MgSc₃N (C2/m, No. 12) | r²SCAN | number of electrons in occupied 3d states per Sc atom 1.8 | occupied Sc 3d band center relative to the Fermi level -1.57 eV | number of electrons in occupied 2p states per N atom 4.2 | occupied N 2p band center relative to the Fermi level -4.32 eV
Pb₈O₁₄B₄ (Aea2, No. 41) | r²SCAN | electron effective mass along c 0.71 m_e | a-axis electron effective mass 0.84 m_e | electron effective mass along b 1.6 m_e
Sn₂Sr₈Si (C2/m, No. 12) | r²SCAN | logarithmic volume derivative of the magnetic moment -0.19 | bulk modulus 21.5 GPa
In₂ZnAg (R-3m, No. 166) | r²SCAN | E_form 0.05 eV per atom
Ti₆CN (C2/m, No. 12) | r²SCAN | volume per atom 14.2 Å³/atom
OsFr₂O₃ (P6₃/mmc, No. 194) | r²SCAN+rVV10 | mean Fr Bader volume 42.9 Å³ | mean Os Bader volume 28.8 Å³ | mean O Bader volume 18.9 Å³
Rh₉La₃P₂ (P-3m1, No. 164) | r²SCAN | calculated band gap E_g 0.00 eV
Tm8Rh5C12 (C2/m) | r²SCAN | resistivity × MFP, worst axis 67.5 ×10⁻¹⁶ Ω m²
BaWN3 (P1) | HSE | calculated band gap E_g 2.13 eV
Ir₅MgLa₂B₂ (P4/mbm, No. 127) | r²SCAN | shortest Ir–B distance 2.23 Å | shortest La–B distance 2.85 Å | shortest Mg–Ir distance 2.89 Å
Sc3RhIn2AlGe2 (Amm2) | r²SCAN | zz component of the Al electric-field-gradient tensor in its principal axis system -3.29 ×10²¹ V/m² | Al quadrupolar asymmetry parameter η_Q 0.39 | magnitude of e²qQ/h at the Al site 11.7 MHz | Al NQR frequency ν_NQR (highest line) 3.41 MHz | zz component of the Ge electric-field-gradient tensor in its principal axis system -6.99 ×10²¹ V/m² | Ge quadrupolar asymmetry parameter η_Q 0.34
PuAgRbBr₆ (P-31c, No. 163) | r²SCAN+U | zz component of the Br electric-field-gradient tensor in its principal axis system -12.2 ×10²¹ V/m² | Br quadrupolar asymmetry parameter η_Q 0.77 | magnitude of e²qQ/h at the Br site 91.0 MHz | Br NQR frequency ν_NQR (highest line) 49.8 MHz
AuNb (Cmme, No. 67) | r²SCAN | calculated band gap E_g 0.00 eV
LiAgO (I4/mmm) | r²SCAN | conduction-band density-of-states effective mass 0.80 m_e | effective DOS N_c (T = 300 K) 1.8e+19 cm^-3 | energy separation to the next conduction band 0.93 eV | hole effective mass m_h* 2.3 m_e | valence band DOS mass 2.3 m_e | hole effective density of states (Nv) at 300 K 8.7e+19 cm^-3
Y₆CN₂ (C2/m, No. 12) | r²SCAN+rVV10 | C11 116 GPa | C12 35.1 GPa | C13 57.8 GPa | C22 181 GPa | C23 37.2 GPa | C33 148 GPa
Ba2LaPaAs4 (P2/m) | r²SCAN+rVV10 | number of electrons in occupied 5p states per Ba atom 6.0 | occupied Ba 5p band center relative to the valence band maximum -13.11 eV | number of electrons in occupied 5d states per La atom 1.9 | number of electrons in occupied 4f states per La atom 0.2 | occupied La 4f band center relative to the valence band maximum -1.00 eV | number of electrons in occupied 6d states per Pa atom 2.9